amorphous Al₂O₃ surface with OH at an areal density of 7.2 nm⁻², Ta atom (bonded to 5 F, and to 3 O of the surface) of intact adsorbed TaF5, coverage 0.90 per nm² by PBEsol ΔSCF on r2SCAN+rVV10 geometries (remark: not checked against measurements; one small patch, and a learned potential made the glass; the surface is metastable, as it has a lower form; a bond of the surface opens; less sure for a transition metal in a compound) → core-level Ta 4f7/2 binding-energy shift (relative to Ta bonded to 5 F in gaseous TaF5) -3.33 eV
amorphous In-Ga-Zn oxide (In:Ga:Zn = 4:2:3), metal atom (of those within 4 Å) whose 1s level changes most at interstitial H (charge +1) by r²SCAN (remark: such values missed their lab check; a learned potential made the glass; some sites include a lasting rearrangement of the glass) → size of the quadrupole coupling C_Q of ⁶⁷Zn (mean over 11 sites where that is Zn) 23.2 MHz, size of the quadrupole coupling C_Q of ⁶⁷Zn (lowest of 11 sites where that is Zn) 10.8 MHz, size of the quadrupole coupling C_Q of ⁶⁷Zn (highest of 11 sites where that is Zn) 40.7 MHz, scatter (1σ) of the size of the quadrupole coupling C_Q of ⁶⁷Zn (over 11 sites where that is Zn) 9.7 MHz
cubic Laves phase Al₂La by RPBE + Boltzmann transport (remark: the same calculation in r2SCAN missed its lab check; the mean free path is too short for Boltzmann transport to be reliable) → electron mean free path at 295 K, as ρλ over the phonon-limited resistivity 2.87 nm, current-weighted electron mean free path at 295 K 3.40 nm
the aqueous reaction HCl + Hf(OH)3(NH2) → NH3 + HfCl(OH)3, undissociated molecules at 1 mol/L in pure water, no explicit solvent by ωB97M-V/SMD//B3LYP-D4 (remark: checked against only a few measurements) → Gibbs energy of reaction at 25 °C -122.9 kJ/mol, electronic energy of reaction -115.0 kJ/mol
amorphous In-Zn oxide (In:Zn = 1:1), O atom (bonded to 2 In and 2 Zn; 2.54 Å from the defect) at an O vacancy holding one H (charge +1; as H on metal; the missing O was bonded to 4 In; nearest metals In at 2.1 Å, In at 2.2 Å, In at 2.2 Å, In at 2.4 Å and Zn at 3.5 Å) by HSE06 on r2SCAN geometries (remark: such values missed their lab check; a learned potential made the glass) → quadrupole coupling C_Q of ¹⁷O -1.88 MHz
Hf₂Pd₂In in P4/mbm, no. 127, r2SCAN structure by LAK → mean Fermi velocity 5.46 ×10⁵ m/s
Σ3 (111)[1-10] symmetric tilt grain boundary in bcc W, pulled along its normal at 0 K with the lateral lattice held, 30-site bicrystal 4.5 Å across at its narrowest with boundaries 14 Å apart, 450 eV cutoff, strain counted from the clean bicrystal's length, tension positive by RPBE (remark: not fully relaxed) → normal stress (at 23.25% strain) 28.1 GPa, normal stress (at 24% strain) 27.9 GPa
MoHCl₃* → MoCl₃* + H* on Mo(110) by harmonic transition-state theory on r2SCAN+rVV10//rev-vdW-DF2 (remark: the same calculation in rev-vdW-DF2 missed its lab check on barriers; further bonds break past the saddle) → log10 of the forward rate constant in s⁻¹ (200 °C) 7.0, log10 of the forward rate constant in s⁻¹ (300 °C) 8.1, log10 of the forward rate constant in s⁻¹ (400 °C) 9.0, log10 of the backward rate constant in s⁻¹ (300 °C, per site at unit coverages) 12.4
an isolated pair of neutral Li and Pb atoms, lowest electronic state found, relative to the separate atoms by scalar-relativistic LDA (remark: not checked against measurements) → interaction energy (0.125 Å apart) 10059.8 eV, interaction energy (0.15 Å apart) 7136.0 eV, interaction energy (0.2 Å apart) 3972.3 eV, interaction energy (0.25 Å apart) 2463.2 eV, interaction energy (0.3 Å apart) 1634.3 eV, interaction energy (0.35 Å apart) 1124.5 eV
SrCu₂Si₂ in I4/mmm, no. 139, r2SCAN structure by GGA-PBEsol → product ρλ of resistivity and mean free path (constant mean free path, along a) 14.1 ×10⁻¹⁶ Ω m², product ρλ of resistivity and mean free path (constant mean free path, along c) 10.1 ×10⁻¹⁶ Ω m², product ρλ of resistivity and mean free path (constant mean free path, from the conductivity's mean over directions) 12.5 ×10⁻¹⁶ Ω m²
gaseous BCl2(NHMe), name: dichloro(methylamino)borane by ωB97M-V without VV10//ωB97X-D3(BJ) (remark: not checked against measurements) → mean static electronic polarizability 9.51 Å³
a-HfO₂ slab with 6.7 surface OH per nm², reaction O-H* + HfI4 → O-HfI3* + HI at a full inhibitor layer of acetylacetone (enol) (bound by Hacac + OH* → C5H7O2* + H2O; 3.3 per nm²), 1.19 nm² cell by HSE06-D3(BJ)//r2SCAN+rVV10 (remark: not checked against measurements; a surface atom is drawn up, over an unknown barrier; one patch of a glass that a learned potential made) → reaction energy (from the separated reactants to the adsorbed products) -0.41 eV, reaction energy (from the separated reactants to the separated products) 0.06 eV